Calculated properties

* 4H-SiC(000-1) covered by adsorbed hydrogen, reaction SiH2Cl2(g) + H* → SiH2Cl* + HCl(g) (exchange with a surface group; the two bonds swap partners) at a surface C atom, simulation box cross-sectional area: 0.98 nm2: HSE06-D3(BJ)//r²SCAN+rVV10 (remark: its k-points omit Γ, so the gap may be too wide) vacuum-referenced LUMO level of the slab after the step and desorption of any gaseous product -1.43 eV